hydroxylated α-Al2O3(0001), with 5.1 terminal OH and 5.1 bridging OH per nm², N atom (in C6H8N, which has no bond to the surface; bonded to 3 H and C; donating 3 H bonds to O) of reacted aniline (turned into C6H8N (with H from the slab, with no bond to the surface)), coverage 0.73 per nm² by PBEsol ΔSCF on r2SCAN+rVV10 geometries (remark: not checked against measurements; other products may be lower) → ΔE$_{B}$(N 1s) relative to N bound to 2 H and C in aniline vapor 1.38 eV